r2SCAN gives interstitial O near the a-HfO2/a-InGaZn4O7 interface (2.8 Å into the amorphous InGaZn4O7 from interface 1, bonded to 1 In + 1 O + 1 Zn at charge +1, bonded to 1 Ga + 3 Zn at charge -2) (remark: one site in one model; shallow levels aren't counted; its depth differs with its charge) a stable charge state q at E_F = E_V (amorphous InGaZn4O7) of 1 e and a most stable charge state when E_F lies at the CBM of a-InGaZn4O7 of -2 e.
HISS predicts that missing O atom near the interface of amorphous Al2O3 with amorphous InGaZn4O7 (within a-InGaZn4O7, 2.2 Å beyond interface 1, first shell of 4 Zn) (remark: one site in one model; shallow levels aren't counted; a lower structure may be missing) has a stable charge state q at E_F = E_V (amorphous InGaZn4O7) of 2 e and a most stable charge state when E_F lies at the CBM of a-InGaZn4O7 of 0.00 e.